DFT results

When KLaGeSe4 [P21] is calculated with PBE, the theoretical band gap is 1.61 eV.